Simulation summary

Q: What does PBEsol give for Co incorporated on the Ga sublattice in rock-salt gallium(II) telluride (Fm-3m) (1 of 16 replaced)?
A: The near-Fermi-level density of states (DOS, window half-width ≈ 0.4 eV) is 0.400 states/eV per atom.

Task: estimate the r2SCAN result for the (001) surface plane of Au2Y (I4/mmm) (d_slab = 4.5 Å).
Answer: γ_surf 1.16 J/m²

Q: What does r2SCAN give for the (110) surface plane of Co2Ni (I4/mmm) (d_slab = 3.4 Å)?
A: The calculated band gap is 0.00 eV.

Task: estimate the EAM (force field) result for CoCu2Ni3 (Pmn21).
Answer: average volume per atom 11.3 Å³ per atom

Task: estimate the HSE12s result for Cu5PdTiY (Pmm2).
Answer: near-Fermi-level density of states (DOS, window half-width ≈ 0.4 eV) 0.462 states/eV per atom and energy of mixing ΔE_mix (reference states: YTiPd6 and YTiCu6, both in space group Pmm2) -36.46 meV per atom

Task: estimate the r2SCAN result for Cu incorporated on the Pt sublattice in AuLa2PtZn4 (Amm2) (1 of 4 replaced).
Answer: substitution energy E_sub 1.80 eV

Task: estimate the TASK result for Ca2Ir3Si (R-3m).
Answer: near-Fermi-level density of states (DOS, window half-width ≈ 0.4 eV) 0.508 states/eV per atom

Q: What does LDA give for the (11-20) surface plane of ordered Ta0.5Nb0.5W2 (P-3m1) (d_slab = 9.0 Å)?
A: The work function is 4.54 eV.

Task: estimate the r2SCAN+SOC result for Cd incorporated on the Au sublattice in AuBaGeZn2 (I4mm) (1 of 5 replaced).
Answer: substitution energy E_sub 0.87 eV

Q: What does r2SCAN-L give for Ni incorporated on the Mg sublattice in Mg2OSc6 (Fm-3m) (1 of 8 replaced)?
A: The near-Fermi-level density of states (DOS, window half-width ≈ 0.4 eV) is 1.109 states/eV per atom.

Task: estimate the r2SCAN+D3(BJ)-ATM result for neutral antisite Sb on the Ga sublattice (site 5 of 8) in As4Ga8PSb3 (Cm) (32-atom simulation cell, with respect to the elemental phases).
Answer: formation enthalpy 2.18 eV

Q: What does BLYP+D3(BJ) give for neutral antisite P on the Cu sublattice in CuK2P (Cmcm) (32-atom simulation cell, with respect to the elemental phases) (remark: doubtful: it includes the strain energy of another functional's geometry)?
A: The formation enthalpy is 0.17 eV.

Task: estimate the PBEsol result for ClCs2N3 (P4/mbm).
Answer: calculated band gap 3.97 eV

Task: estimate the r2SCAN result for the (110) surface plane of O5RuW (Pmma) (d_slab = 6.7 Å).
Answer: mean nearest-neighbour distance 1.792 Å, film thickness (nucleus to nucleus) 6.088 Å and min. internuclear distance 1.679 Å

Task: estimate the HSE06 result for Ga2GeO5 (Cmcm).
Answer: average volume per atom 10.7 Å³ per atom

Q: What does PBEsol give for AlAs3Ga4N2 (R3m) (remark: doubtful: it relaxed to a cell whose proportions differ from the given one's by over 8%)?
A: The near-Fermi-level density of states (DOS, window half-width ≈ 0.4 eV) is 0.087 states/eV per atom.